First-principles data

We ran rev-vdW-DF2 on tetragonal Cd1 O2 Pb1 (space group P4mm) (at 6 GPa) and found that its hole eff. mass (directional harmonic avg.) is 0.387 m_e.